Computed values

## tetragonal Ag2ScSn (P4/mmm, no. 123)
PET-OMat-S (machine-learned potential) results
compression modulus: 74 GPa

## tetragonal ordered MgS0.25Se0.5Te0.25 (P-4m2, no. 115)
PBEsol results
compression modulus: 46 GPa

## tetragonal CsNaO4Os (I-4, no. 82)
MACE-MPA-0 (machine-learned potential) results
compression modulus: 17 GPa

## rhombohedral CuHfMn3Zn (R3m, no. 160)
MACE-MPA-0 (machine-learned potential) results
compression modulus: 135 GPa

## tetragonal AlV2 (I4/mmm, no. 139)
PET-OMAD-S (machine-learned potential) results
compression modulus: 144 GPa

## rhombohedral CoF6W (R-3, no. 148)
PBEsol results
compression modulus: 17 GPa

## Pt2NiAl (P4/mmm)
PBEsol results
compression modulus: 237 GPa

## trigonal C2NNbZr2 (P-3m1, no. 164)
PBEsol results
compression modulus: 271 GPa

## Zr2WTa3 (R-3m)
EAM (force field) results
remark: doubtful: it relaxed to a cell whose proportions differ from the given one's by over 8%
compression modulus: 157 GPa

## monoclinic Ba2O6SmZr (C2/m, no. 12)
MACE-MPA-0 (machine-learned potential) results
compression modulus: 101 GPa

## trigonal AsGaN2Sb2 (P3m1, no. 156)
PBEsol results
compression modulus: 80 GPa

## Ag2WSe4 (I-42m)
rVV10 results
compression modulus: 25 GPa

## rhombohedral AlAs2In6P5 (R3m, no. 160)
PBEsol results
compression modulus: 66 GPa

## tetragonal CCuLa2Ni (P4/mmm, no. 123)
PET-OMat-S (machine-learned potential) results
compression modulus: 86 GPa

## NiGaP (F-43m)
PBEsol results
compression modulus: 139 GPa

## cubic FNSiSnSr6 (F-43m, no. 216)
SevenNet-0+D3(BJ) (machine-learned potential) results
compression modulus: 35 GPa

## tetragonal Ir5Pt3 (P4/mmm, no. 123)
SevenNet-l3i5 (machine-learned potential) results
compression modulus: 301 GPa

## orthorhombic BaMgTe2 (Pnma, no. 62)
PBEsol results
compression modulus: 27 GPa

## trigonal ordered Ba0.5Sr0.5ZnSi (P-3m1, no. 164)
PET-OMat-S (machine-learned potential) results
compression modulus: 45 GPa

## rhombohedral Cd2Te7Zn5 (R3m, no. 160)
Stillinger-Weber (force field) results
compression modulus: 50 GPa

## TaW3 (Cmcm)
EAM (force field) results
compression modulus: 276 GPa

## tetragonal MgScY2 (P4mm, no. 99)
PBEsol results
compression modulus: 44 GPa

## orthorhombic C2PbSi5 (Amm2, no. 38)
PET-OMAD-S (machine-learned potential) results
compression modulus: 96 GPa

## orthorhombic AlBGaSb3 (Imm2, no. 44)
PBEsol results
compression modulus: 64 GPa

## tetragonal SrTe2 (I4/mcm, no. 140)
PET-OMAD-S (machine-learned potential) results
compression modulus: 37 GPa

## trigonal AsHMgSr (P3m1, no. 156)
PBEsol results
remark: doubtful: it relaxed to a cell whose proportions differ from the given one's by over 8%
compression modulus: 36 GPa

## cubic AlAsCa2O6 (Fm-3m, no. 225)
PBEsol results
compression modulus: 188 GPa

## tetragonal Cu3LaSi (P4mm, no. 99)
MACE-MPA-0 (machine-learned potential) results
compression modulus: 88 GPa

## tetragonal Al6NbV (P4/mmm, no. 123)
HSE06 results
compression modulus: 134 GPa

## monoclinic K2Li2O4Pt (C2/m, no. 12)
PBEsol results
compression modulus: 78 GPa

## orthorhombic P2SeY3 (Immm, no. 71)
PBEsol results
compression modulus: 91 GPa

## orthorhombic AuBiK2 (Cmcm, no. 63)
PBEsol results
compression modulus: 17 GPa